Calculated properties

crystal, symmetry, case, theory, remark, result, expt.
GeSi₂N₄, "P2₁/m, No. 11", "(100) surface plane, 13.5 Å thick film", SCAN, -, electron affinity 5.70 eV, -
Ti₂CN, "R3̄m, No. 166", "neutral nitrogen antisite on the carbon site, relative to the pure elements, supercell of 32 atoms", PBEsol, doubtful: it includes the strain energy of another functional's geometry, formation energy -2.59 eV, -
RhCuAl₄, "I422, No. 97", "(100) surface plane, 6.0 Å thick film", r2SCAN, doubtful, density of states within about 0.2 eV of the Fermi level 0.375 states/eV per atom, -
A15 Nb3Sn, Pm-3n, "Zr substituting for Nb, 16.7% Zr", revTPSS, "doubtful: the average over energy may be far from the value at the Fermi level itself, and can even change the other way", density of states within about 0.4 eV of the Fermi level 1.207 states/eV per atom, -
TaWS₄, "P6̄m2, No. 187", "chlorine substitutional on sulfur (next to 3 Ta), 1 out of 16", PBE+D3(BJ), -, substitution energy -0.55 eV, -
Y4P2Se3, P-6m2, -, PBEsol, -, elastic constant C44 10.54 GPa; highest zone-centre vibration of the computed cell 258.2 cm⁻¹; Poisson's ratio (Hill average) 0.361; longitudinal speed of sound in a polycrystal 4.331 km/s; transverse speed of sound in a polycrystal 2.017 km/s; elastic Debye temperature 228.7 K, -
AgCuAl₂, "Cm, No. 8", "(010) surface plane, 7.4 Å thick film", PBE, -, calculated band gap 0.00 eV, -
Pd₂Al₃, "C2/m, No. 12", "silver substitutional on palladium, -1.5% (112̄0) epitaxial strain, dopant fraction 1/12", PBEsol, -, density of states within about 0.4 eV of the Fermi level 0.242 states/eV per atom, -
Fe₂AsI, "P4mm, No. 99", -, rev-vdW-DF2, -, net magnetic moment 1.14 μB per atom, -
WMo₂S₆, "Cm, No. 8", "isolated sheet, 1-layer-thick film", LDA, -, ionization potential 6.09 eV, -
AuZn, P63/mmc, "(10-10) surface, 3.4 Å film", RPBE, -, density of states within about 0.2 eV of the Fermi level 0.376 states/eV per atom, -
Ti₃HfCN₃, "R3m, No. 160", "vanadium substitutional on titanium (site 1 of 3), +4.5% (0001) epitaxial strain, dopant fraction 1/12", r2SCAN, doubtful: it includes the strain energy of another functional's geometry, substitution energy 1.27 eV, -
MnSe, "P6₃/mmc, No. 194", "(101̄0) surface plane, 9.8 Å thick film", LDA, not the ground state, calculated band gap 0.00 eV, "bulk MnSe (NaCl type, Fm-3m): band gap 2.5 eV"
CaFCl, -, isolated sheet, PBE, -, lattice constant a 3.957 Å; height between the outermost atoms 11.18 Å, -
Hf₂CSi, "Imm2, No. 44", "(100) surface plane, 4.6 Å thick film", r2SCAN, -, calculated band gap 0.00 eV, -
CsCl, Pm-3m, -, PBE, doubtful: it includes the strain energy of another functional's geometry, formation energy -1.91 eV per atom, formation enthalpy -106.9 kcal/mol (298 K)
ZrTaC2, P4/mmm, -, PET-OMAD-S (machine-learned potential), -, bulk modulus 262 GPa, -
Ru5Ni, Pmn21, -, PBE, -, elastic Debye temperature 500.9 K, -
Mo₂S₂TeSe, "P3m1, No. 156", "neutral molybdenum antisite on the selenium site (site 2 of 2), 36-site supercell", rev-vdW-DF2, -, net spin moment of the cell 1.982 μB; largest spin moment on one atom 1.544 μB, -
CaCo₂P₂, "I4/mmm, No. 139", "(100) surface plane, 7.6 Å thick film", CHGNet 0.3.0 (machine-learned potential), -, surface energy 0.88 J/m², -
Hf₃TiSe₈, "P2/m, No. 10", "neutral hafnium self-interstitial, 24-site supercell", PBE+D3(BJ), -, largest shift of a host atom 0.121 Å, -
HfTiV₂O₈, "P1, No. 1", -, WC, doubtful, density of states within about 0.4 eV of the Fermi level 0.394 states/eV per atom; spin polarisation near the Fermi level 97.97 %; largest spin moment on one atom 1.091 μB; energy of mixing from HfVO4 and TiVO4 in the Pc structure 19.24 meV/atom, -
Zr₅Al₂C₃, "R3̄m, No. 166", "neutral aluminum antisite on the zirconium site (site 1 of 3), 30-site supercell", PBEsol, -, density of states within about 0.4 eV of the Fermi level 0.355 states/eV per atom, -
Pt4Ag4MgPb3, Pmm2, -, EAM (force field), doubtful: it relaxed to a cell whose proportions differ from the given one's by over 8%, volume 19.5 Å³ per atom, -